We ran r²SCAN+rVV10 shifted to the HSE06 gap on monoclinic C14H12Cl4Sn [C2/c] and found that its refractive index nb at 589 nm is 1.83, its refractive index at 589 nm approximately along c* is 1.96 and its 589 nm refractive index along an indicatrix axis inclined at 5° to a is 2.02. When HfVO4 [P2/c] is calculated with r²SCAN+U, the elastic constant C46 is -0.1 GPa. We ran r²SCAN+rVV10 on orthorhombic CsMgNdTe3 [Cmcm] and found that its electron density-of-states effective mass is 0.78 m_e, its 300 K effective density of conduction-band states NC is 1.7e+19 per cm³, its CB1–CB2 separation is 0.18 eV, its hole effective mass is 0.60 m_e, its m*_DOS,h is 1.0 m_e and its valence band effective density of states Nv at 300 K is 2.6e+19 per cm³. We ran r²SCAN+U on monoclinic GdO3V [Pc] and found that its conduction-band effective mass along c is 0.72 m_e, its electron effective mass along [010] is 1.4 m_e and its electron effective mass along a is 15 m_e. When Ca3MgAu3 [Cmcm] is calculated with r²SCAN, the interband contribution to ε2 at 0.5 eV is 112, the interband contribution to ε2 at 0.75 eV is 53, the interband contribution to ε2 at 1 eV is 31, the interband contribution to ε2 at 1.25 eV is 18, the interband contribution to ε2 at 1.5 eV is 13 and the interband contribution to ε2 at 2 eV is 9.0. We ran r²SCAN+rVV10 on C12H12O4 [P-1] and found that its formation energy per atom is -0.27 eV/atom. We ran r²SCAN on hexagonal Al3AuGe2Mg3 [P-62m] and found that its average imaginary part of the interband relative permittivity (800–2500 nm) is 15. We ran r²SCAN on tetragonal Al4AuGa3La2 [P-4m2] and found that its CIELAB lightness is 82, its a* value is 0.00, its CIELAB b* is 2 and its C*ab is 2. We ran HSE06 on Mn3Cr4CmO12 [Im-3] and found that its largest site-projected moment magnitude in the curium atomic spheres is 6.65 μ_B, its maximum absolute local magnetic moment on Mn (atomic-sphere integration) is 3.41 μ_B and its maximum absolute local magnetic moment on Cr (atomic-sphere integration) is 2.44 μ_B. When monoclinic CSc3Se2 [C2/m] is calculated with r²SCAN, the Re εr at 633 nm wavelength is 9.5 and the absorptive part ε2 of the complex permittivity for 633 nm light is 2.8. When monoclinic C12H19BiN2O4S [Pc] is calculated with r²SCAN shifted to the HSE06 gap + spin-orbit coupling, the n(0) is 1.69, the electronic part of the relative permittivity (εel) is 2.86, the refractive index n (λ = 589 nm) is 1.73, the zero-frequency electronic birefringence Δn(0) is 0.101, the birefringence at a wavelength of 589 nm is 0.116 and the Abbe number Vd is 28. When tetragonal BiSn8 [I4/mmm] is calculated with r²SCAN, the minimum Sn–Sn interatomic distance is 3.25 Å and the minimum Bi–Bi interatomic distance is 3.34 Å. We ran r²SCAN on trigonal Li2P2Zr [P-3m1] and found that its Re εr at 633 nm wavelength is 5.8 and its absorptive part ε2 of the complex permittivity for 633 nm light is 18. We ran r²SCAN + spin-orbit coupling on monoclinic HfNa2S4Sr [P2/m] and found that its valence-band spin splitting is 0.00 meV, its valence-band linear Rashba/Dresselhaus spin-splitting coefficient is 0.00 eV Å, its spin splitting of the conduction band is 0.00 meV and its coefficient α of the linear-in-k spin splitting in the conduction band is 0.00 eV Å. We ran r²SCAN on CaFeSn3 [I4mm] and found that its magnetic moment on the calcium atom is -0.06 μ_B and its magnetic moment on the iron atom is 2.21 μ_B. We ran r²SCAN on orthorhombic Ge2Hg3K2Se8 [Aea2] and found that its r2SCAN band gap without spin-orbit coupling is 1.20 eV. When W3MnIr4 [I4/mmm] is calculated with r²SCAN, the formation energy per atom is -0.29 eV/atom. We ran r²SCAN on orthorhombic CaGaY [Cmcm] and found that its magnetic moment on the calcium atom is 0.03 μ_B. We ran r²SCAN on monoclinic Ge2O7ScSm [C2] and found that its electron density-of-states effective mass is 0.48 m_e, its 300 K effective density of conduction-band states NC is 8.4e+18 per cm³, its CB1–CB2 separation is 0.94 eV, its hole effective mass is 2.4 m_e, its m*_DOS,h is 3.7 m_e and its valence band effective density of states Nv at 300 K is 1.8e+20 per cm³. We ran r²SCAN on hexagonal As7Nb9Pd [P-6] and found that its interband contribution to ε2 at 0.5 eV is 86, its interband contribution to ε2 at 0.75 eV is 56, its interband contribution to ε2 at 1 eV is 39, its interband contribution to ε2 at 1.25 eV is 32, its interband contribution to ε2 at 1.5 eV is 27 and its interband contribution to ε2 at 2 eV is 20. When Ti2Ni3Zn2 [R-3m] is calculated with r²SCAN, the density of states at the Fermi energy is 0.51 per eV per atom. When alpha-Gd is calculated with r²SCAN, the interband contribution to ε2 at 0.5 eV is 12, the interband contribution to ε2 at 0.75 eV is 29, the interband contribution to ε2 at 1 eV is 38, the interband contribution to ε2 at 1.25 eV is 33, the interband contribution to ε2 at 1.5 eV is 22 and the interband contribution to ε2 at 2 eV is 17. When FeNi4Pt [Cmmm] is calculated with r²SCAN, the logarithmic volume derivative of the magnetic moment is 0.55 and the hydrostatic bulk modulus is 216 GPa. When monoclinic As2O9Zr2 [C2/m] is calculated with r²SCAN, the 4d-projected electron count per Zr site in the occupied bands is 1.7, the mean energy of the filled zirconium 4d states measured from the valence band edge is -3.10 eV, the 4s-projected electron count per As site in the occupied bands is 0.5, the mean energy of the filled arsenic 4s states measured from the valence band edge is -8.22 eV, the 4p-projected electron count per As site in the occupied bands is 1.1 and the mean energy of the filled arsenic 4p states measured from the valence band edge is -4.57 eV. We ran r²SCAN on triclinic NaO4Rb [P-1] and found that its formation energy per atom is -0.86 eV/atom. When monoclinic Ir2Lu5 [C2/c] is calculated with r²SCAN, the average Bader volume of Lu is 19.2 Å³ and the average Bader volume of Ir is 36.5 Å³. When orthorhombic InRh2Sn2 [Pmmn] is calculated with r²SCAN, the ρλ along the worst axis is 25.9 ×10⁻¹⁶ Ω m². We ran r²SCAN on Ca4Au3Ge [Pmm2] and found that its reflectance at 450 nm is 38 %, its reflectance at 550 nm is 47 %, its reflectance at 633 nm is 54 % and its reflectance at 650 nm is 55 %. We ran r²SCAN on Tb3Ni13B2 [P6/mmm] and found that its total magnetic moment without the 4f contribution is 0.00 μB per formula unit. We ran r²SCAN on SrFe2Ga9 [P6/mmm] and found that its formation energy per atom is -0.21 eV/atom. We ran HSE06 on monoclinic BaO8TeV2 [P21/c] and found that its theoretical minimum direct band gap is 3.96 eV, its bandgap calculated with spin–orbit coupling (SOC) is 3.86 eV and its theoretical min. direct gap (incl. SOC) is 3.94 eV. When tetragonal CaNNiP [P4/nmm] is calculated with r²SCAN, the unscreened intraband plasma energy is 3.63 eV, the smallest eigenvalue of the unscreened plasma frequency tensor is 1.76 eV, the first (lowest) plasmon energy is 1.74 eV, the width of the transparent window on the high-energy side of the plasmon is 0.00 eV, the percentage of solar radiation absorbed by an opaque slab is 60 % and the visible light transmittance of a 10 nm film is 69 %.